Simulation summary

1. pristine copper (111) substrate, N atom (bonded to 2 C and Sb, and to Cu of the surface; one of 2 alike) of intact adsorbed Sb(NMe2)3, coverage 1.14 per nm²: PBEsol ΔSCF on r2SCAN+rVV10 geometries (remark: not checked against measurements) core-level N 1s binding-energy shift (relative to N bonded to 2 C and Sb in gaseous Sb(NMe2)3, after adding the adsorbate-free surface's work function) -0.92 eV
2. amorphous InGaZnO4 with 6.9 OH groups/nm², N atom (in C11H24N3Zr; bonded to 2 C and Zr) of reacted ZrCp(NMe2)3 (turned into C11H24N3Zr (with H from the slab, on Ga and O)), coverage 0.86 per nm²: HSE06 ΔSCF on r2SCAN+rVV10 geometries (remark: not checked against measurements; one small patch, and a learned potential made the glass; the surface is metastable, as it has a lower form; other products may be lower) ΔE_B(N 1s) referenced to the mean of 3 N atoms bonded to 2 C and Zr in gas-phase CpZr(NMe2)3 0.63 eV